lithium hexahydridoplatinate(IV) (Fm-3m), Ga at the Pt position, 1 in 8 by r2SCAN+D3(BJ) → energy of substitution 5.08 eV
Sr2Ag4ZnAl3 (P-4m2), Ge at the Al position (4-fold site), 1 in 12 by vdW-DF2 (remark: doubtful: it includes the strain energy of another functional's geometry) → energy of substitution 0.19 eV
Ti2MoBi (P4/mmm), Ta substituting for Ti, 1 in 16 by r2SCAN (remark: doubtful: it includes the strain energy of another functional's geometry) → energy of substitution 0.77 eV
ZrCuGe (Pnma), Ti at the Zr position, 1 in 8 by LDA (remark: doubtful: it includes the strain energy of another functional's geometry) → energy of substitution 0.64 eV
LaNi2In (P63/mmc), Sr at the La position, 1 in 8 by HSE06 (remark: doubtful: it includes the strain energy of another functional's geometry) → energy of substitution 0.92 eV
Sc4As3Se (Pm-3m), Cl substituting for Se, 1 in 4 by PET-OMat-S (machine-learned potential) → energy of substitution 0.51 eV
Pd2InSb (P-6m2), Sn substituting for In, 1 in 8 by r2SCAN+SOC (remark: doubtful: it includes the strain energy of another functional's geometry) → energy of substitution 0.00 eV
Co5Al4Ge (P4/mmm), Fe at the Co position (site 2 of 3), 1 in 20 by PBEsol → energy of substitution 0.29 eV
Ga3PAsSb (P21), Sn substituting for Sb, 1 in 8 by PBEsol (remark: doubtful) → energy of substitution 0.59 eV
In5Ga3P6Sb2 (Fmm2), Mg at the In position (next to 4 P), 1 in 10 by PET-MAD-S 1.6+D3(BJ) (machine-learned potential) → energy of substitution -0.46 eV
Sb4O5Cl2 (P21/c), Se at the Cl position, 1 in 8 by r2SCAN → energy of substitution 2.47 eV
Li7AuN2 (Cmmm), C substituting for N, 1 in 12 by PBEsol → energy of substitution 3.95 eV